Simulation summary

| Formula | System | Method | Remark | Result |
|---|---|---|---|---|
| MoO2Br2 adsorbed on Mo(321) with a precoverage of 7.2 CH3 nm⁻² | cell cross-section 1.11 nm^2 | r2SCAN+rVV10//rev-vdW-DF2 | the same calculation in rev-vdW-DF2 missed its lab check on clean surfaces; the layer rearranges into a higher form than its reference, and a lower one may exist; the search may have missed a lower arrangement of the layer | energy of adsorption (negative = exothermic) -4.20 eV |
| Ta(NtBu)(NEt2)3 adsorbed on Ge(100)-(2×1), with one OH and one H on each dimer, and every OH on the same side of the row | molecular adsorbate, areal density 0.39 nm⁻² | RPBE-D3//r2SCAN+rVV10 | not checked against measurements; at best metastable, as a reacted form is lower in r2SCAN+rVV10 | adsorption energy, defined as E(adsorbate/surface) − E(surface) − E(free adsorbate) -0.98 eV |
| Ru(dmpd)2 adsorbed on Ru(0001) precovered with 10.1 H per nm² | 1.59 nm² cell, dmpd: 2,4-dimethylpentadienyl | r2SCAN+rVV10//rev-vdW-DF2 | the same calculation in rev-vdW-DF2 missed its lab check on clean surfaces; the search may have missed a lower arrangement of the layer | energy of adsorption (negative = exothermic) -1.61 eV; change in adsorption energy relative to the clean surface (positive = weaker binding) 0.35 eV |
| adsorbed Rh(C2H4)2(acac) on rhodium (211) carrying 7.9 NH/nm² | 1.78 nm² cell, acac: acetylacetonate | optB88-vdW//rev-vdW-DF2 | the same calculation in rev-vdW-DF2 missed its lab check on clean surfaces | energy of adsorption (negative = exothermic) -1.45 eV |
| OH adsorbed on α-Al2O3(0001) fluorinated to 5.1 terminal (μ1) F and 5.1 bridging F per nm² | molecular adsorbate, areal density 0.73 nm⁻² | ωB97M-V//r2SCAN+rVV10 | not checked against measurements | adsorption energy, defined as E(adsorbate/surface) − E(surface) − E(free adsorbate) -0.85 eV |
| O-precovered Ir(211) (9.1 O per nm²) with adsorbed H2O | cell cross-section 1.09 nm^2 | r2SCAN+rVV10//rev-vdW-DF2 | the same calculation in rev-vdW-DF2 missed its lab check on clean surfaces; the layer has a lower arrangement that the search missed; the search may have missed a lower arrangement of the layer | energy of adsorption (negative = exothermic) -1.34 eV; change in adsorption energy relative to the clean surface (positive = weaker binding) -0.44 eV |
| AlMe2(OiPr) adsorbed on hydroxylated bixbyite In2O3(111), with 3.4 bridging OH per nm² | molecular adsorbate, areal density 0.56 nm⁻² | RPBE-D3//r2SCAN+rVV10 | not checked against measurements; counts from the monomer, though the vapour can be largely dimers | adsorption energy, defined as E(adsorbate/surface) − E(surface) − E(free adsorbate) -2.38 eV |